Computed values

HfTiTa₂Si₈ (Cm, No. 8) was studied in DFT-PBEsol, where its density of states N(E) averaged over approximately E_F ± 0.4 eV equals 0.404 states/eV per atom and its energy of mixing ΔE_mix (reference states: TiTaSi₄ and HfTaSi₄, both in space group C2/m) equals 1.643 meV/atom.
Within DFT-PBE, CuNi3 (Pm-3m) is found to have a density of states N(E) averaged over approximately E_F ± 0.4 eV of 1.326 states/eV per atom, a DOS spin polarization near E_F of -51.54 %, an isotropically averaged Drude plasma energy of 5.780 eV, an orientation-averaged ρλ product of 6.553 10⁻¹⁶ Ω m² and a ΔE_mix vs. Fm-3m Ni and Fm-3m Cu of 33.23 meV/atom.
HfZr4N5 (R-3m) was studied in DFT-PBE, where its density of states N(E) averaged over approximately E_F ± 0.4 eV equals 0.326 states/eV per atom.
Pt₂S₂SeTe (P3m1, No. 156) was studied in rev-vdW-DF2, where its density of states N(E) averaged over approximately E_F ± 0.4 eV equals 0.263 states/eV per atom.
Within vdW-DF-cx, TaNbN₂ (P321, No. 150) is found to have a density of states N(E) averaged over approximately E_F ± 0.4 eV of 0.124 states/eV per atom.
Within WC, C49 zirconium disilicide is found to have a density of states N(E) averaged over approximately E_F ± 0.4 eV of 0.250 states/eV per atom.
Within r2SCAN+D3(BJ), Sb substituting for Te (site 2 of 2) in SnSTe (P3m1) (1 in 8) is found to have a density of states N(E) averaged over approximately E_F ± 0.4 eV of 0.394 states/eV per atom.
A neutral O vacancy defect (site 3 of 4) in Re₂MoO₉ (Cmmm, No. 65) (24-atom cell) was studied in DFT-PBEsol (remark: doubtful), where its density of states N(E) averaged over approximately E_F ± 0.4 eV equals 0.372 states/eV per atom.
B incorporated on the C sublattice in TiNbC₂ (R-3m, No. 166) (1 in 14) was studied in DFT-PBE, where its density of states N(E) averaged over approximately E_F ± 0.4 eV equals 0.315 states/eV per atom.
Zn incorporated on the Ga sublattice in L12 Fe₃Ga (25% Zn) was studied in DFT (LDA), where its density of states N(E) averaged over approximately E_F ± 0.4 eV equals 0.826 states/eV per atom, its DOS spin polarization near E_F equals -12.31 %, its total spin magnetic moment of the cell equals 26.3 μB and its largest local spin magnetic moment μ_spin equals 2.163 μB.
A neutral Hf vacancy in HfTa2NbC4 (Cmmm) (32-atom cell) was studied in revPBE, where its density of states N(E) averaged over approximately E_F ± 0.4 eV equals 0.272 states/eV per atom.
Within rSCAN, a neutral Ba vacancy in BaAl4 (I4/mmm) (45-atom cell) is found to have a density of states N(E) averaged over approximately E_F ± 0.4 eV of 0.262 states/eV per atom.
Within DFT-r2SCAN, Ga incorporated on the Ge sublattice (next to 6 Ge, 2 Ti and 4 W) in WTiGe₂ (Pmm2, No. 25) (12.5% Ga) is found to have a density of states N(E) averaged over approximately E_F ± 0.4 eV of 0.437 states/eV per atom.
Within DFT-PBEsol, AlMo (P2/m, No. 10) is found to have a density of states N(E) averaged over approximately E_F ± 0.4 eV of 0.637 states/eV per atom.
Within PBE+D3(BJ), P incorporated on the Se sublattice (site 4 of 4) in NbWSe₄ (P-3m1, No. 164) (1 in 24) is found to have a density of states N(E) averaged over approximately E_F ± 0.4 eV of 0.397 states/eV per atom.
A neutral W vacancy in NbWTe4 (P-6m2) (24-atom cell) was studied in rev-vdW-DF2, where its density of states N(E) averaged over approximately E_F ± 0.4 eV equals 0.730 states/eV per atom.